compound & symmetry & system & theory & calculated E_g (direct) [eV] \\
\hline
trigonal Be3Hg5S7Se & P3m1, trigonal & - & HSE & 0.196 \\
monoclinic TlKIn2O2 & Cm, monoclinic & on the lattice of CsKIn2O2 & HSE & 1.446 \\
C4Cl3CoO4Si & R3 & at 3 GPa & PBEsol0 & 6.055 \\
Cs2HfBr5I & I4mm & -2% biaxial strain in the (110) plane & sX-LDA & 3.216 \\